Q: What does GFN1-xTB (tight binding) give for WRu8 in I4/mmm, No. 139?
A: The mean atomic volume is 14.4 Å^3/atom.

Q: What does HSE12s give for GdC2 in C2/c?
A: The mean density of states in a window of roughly ±0.2 eV centred on EF is 0.235 states/eV per atom, the spin polarization near the Fermi level is -1.06 % and the maximum site-projected spin moment is 7.008 μB.

Q: What does AM05 give for Cr4BC in I422 (remark: doubtful: it includes the strain energy of another functional's geometry)?
A: The E_form is -0.25 eV/atom.

Q: What does PET-OMat-S (machine-learned potential) give for GaAl3BN5 in Cm?
A: The mean atomic volume is 9.8 Å^3/atom.

Q: What does HSE06 give for hexagonal NbB2 (+4.5% shear strain between [11-20] and [0001])?
A: The mean density of states in a window of roughly ±0.2 eV centred on EF is 0.273 states/eV per atom and the Fermi-surface average of vF is 10.26 10⁵ m/s.

Q: What does rVV10 give for CH7Ga3O in P-1, No. 2 (-2.4% biaxial strain in the (010) plane) (remark: doubtful)?
A: The electron effective mass m* is 3.65 mₑ.

Task: estimate the TASK result for LiAlSiGeO6 in P2, No. 3 (+0.5% biaxial strain in the (010) plane).
Answer: directionally averaged hole effective mass (harmonic mean) 2.566 mₑ

Task: estimate the PET-OMat-S (machine-learned potential) result for ZrPd2In5 in I4/mmm, No. 139.
Answer: elastic stiffness coefficient c44 36.54 GPa, Poisson's ratio (Hill) 0.332, speed of sound (longitudinal, polycrystalline) 3.702 km/s, vt (polycrystal) 1.857 km/s and Debye temperature from elastic constants 226.1 K

Q: What does r2SCAN give for Rb4CuAu3O8 in Cm (remark: doubtful)?
A: The directionally averaged hole effective mass (harmonic mean) is 2.241 mₑ.

Task: estimate the PBEsol result for Pb7S2Se2Te3 in C2/m, No. 12.
Answer: E_form -0.45 eV/atom

Q: What does MACE-MPA-0 (machine-learned potential) give for Y3Se2S2 in C2/m, No. 12?
A: The VRH shear modulus G is 21.34 GPa, the E_Hill is 56.20 GPa, the Poisson's ratio (Hill) is 0.317, the speed of sound (longitudinal, polycrystalline) is 4.315 km/s, the vt (polycrystal) is 2.234 km/s and the Debye temperature from elastic constants is 247.8 K.

Q: What does HSE06 give for NpB2Ge in R-3m, No. 166?
A: The theoretical Eg is 0.00 eV.

Task: estimate the r2SCAN result for SrLaCuS3 in Cmcm, No. 63.
Answer: mean atomic volume 23.8 Å^3/atom

Q: What does MS0 give for ordered VS0.8Se1.2 in P3m1, No. 156 (on the lattice of Sn5S4Se6)?
A: The mean density of states in a window of roughly ±0.4 eV centred on EF is 0.686 states/eV per atom, the spin polarization near the Fermi level is 70.96 % and the maximum site-projected spin moment is 1.630 μB.

Q: What does PBEsol+DMFT give for CoV in Pm-3m?
A: The largest persistent d-electron local moment in the paramagnet is 0.749 μB, the largest instantaneous d-shell magnetic moment is 1.960 μB and the quasiparticle mass enhancement factor m*/mb is 2.070.

Q: What does HSE06 give for Mn3SnGe2 in P6/mmm, No. 191?
A: The mean density of states in a window of roughly ±0.2 eV centred on EF is 0.413 states/eV per atom, the spin polarization near the Fermi level is -17.91 % and the maximum site-projected spin moment is 3.181 μB.

Task: estimate the LDA result for Ge6SnTe8 in R-3, No. 148 (+2.25% shear strain between [11-20] and [0001]).
Answer: theoretical Eg 0.00 eV

Q: What does TM give for V3NbHf2N6 in P3m1, No. 156 (remark: doubtful: it includes the strain energy of another functional's geometry)?
A: The E_form is -1.31 eV/atom.

Task: estimate the r2SCAN result for Tl-2212 (Ba2CaCu2Tl2O8) (at 8 GPa).
Answer: mean density of states in a window of roughly ±0.4 eV centred on EF 0.144 states/eV per atom

Q: What does LDA give for NpPd2Si2 in I4/mmm, No. 139 (+1.2% biaxial strain in the (110) plane) (remark: not the ground state)?
A: The mean density of states in a window of roughly ±0.2 eV centred on EF is 2.106 states/eV per atom, the spin polarization near the Fermi level is 67.37 % and the maximum site-projected spin moment is 3.358 μB.

Q: What does r2SCAN give for Ca2SnPbAsP in P4mm, No. 99 (+2% biaxial strain in the (001) plane)?
A: The mean atomic volume is 28.2 Å^3/atom.

Q: What does PBEsol give for Fe4Ge in I4/m, No. 87 (spins up-up-down)?
A: The theoretical Eg is 0.00 eV.

Q: What does r2SCAN give for Ta3Ru3GeSi2 in P-62m?
A: The mean atomic volume is 14.9 Å^3/atom.

Q: What does M08-HX give for Cs2TiBr4I2 in C2/m, No. 12 (on the lattice of Rb2TiBr4I2)?
A: The theoretical Eg is 5.06 eV.
Experimentally, unstrained Cs2TiBr4I2 (phase not stated) has a band gap of 1.38 eV.